First-principles data

[r²SCAN] Al4 N1 P2 Sb1 (Amm2), Pm configuration, 62% heteroatomic pairs: density of states within about 0.4 eV of the Fermi energy = 0.127 states/eV per atom, total energy minus that of the Pm configuration in which 46% of pairs are unlike = 32.80 meV per atom
[r2SCAN+rVV10] C7 Ge9 (P3m1): density of states within about 0.4 eV of the Fermi energy = 0.227 states/eV per atom
[EV93] Fe6 In2 Sb1 Sn1 (P-6m2), FM: density of states within about 0.4 eV of the Fermi energy = 0.844 states/eV per atom, spin polarization near the Fermi level = -53.28 %, largest local spin magnetic moment μ_spin = 2.682 Bohr magnetons
[BEEF-vdW] Hf2 Mg1 Ni9 (P4/mmm): density of states within about 0.4 eV of the Fermi energy = 0.802 states/eV per atom, spin polarization near the Fermi level = -19.84 %, largest local spin magnetic moment μ_spin = 0.339 Bohr magnetons
[PBEsol] Pd2 Pu1 Si2 (I4/mmm): density of states within about 0.4 eV of the Fermi energy = 1.683 states/eV per atom, largest local spin magnetic moment μ_spin = 4.846 Bohr magnetons
[LDA] Si7 Sn9 (P3m1), 4 GPa: density of states within about 0.4 eV of the Fermi energy = 0.174 states/eV per atom
[vdW-DF3-opt2] Rh1 Ti4 Zn1 (P4/nmm): density of states within about 0.4 eV of the Fermi energy = 0.762 states/eV per atom
[PBEsol] Hf3 Si4 Ta4 Ti1 (Amm2), under uniaxial strain of -3% in the [010] direction, other dimensions fixed: density of states within about 0.4 eV of the Fermi energy = 0.486 states/eV per atom, strain-induced change in total energy = 19.68 meV per atom, uniaxial tensile stress (negative in compression) = -12.63 GPa
[HSE06] As2 Bi2 Hf3 Ti1 (P-6m2): density of states within about 0.4 eV of the Fermi energy = 0.278 states/eV per atom
[HSE06] MnRu2Ga (R-3m), -0.75% biaxial strain in the (10-10) plane: density of states within about 0.4 eV of the Fermi energy = 0.477 states/eV per atom, largest local spin magnetic moment μ_spin = 3.663 Bohr magnetons, strain-induced change in total energy = 2.078 meV per atom, ⟨σ∥⟩ (tension positive) = -3.423 GPa
[LAK] Al2 In4 N3 Sb3 (P3m1): density of states within about 0.4 eV of the Fermi energy = 0.297 states/eV per atom
[SG4] Hf1 Mo6 P4 (P-6m2): density of states within about 0.4 eV of the Fermi energy = 0.673 states/eV per atom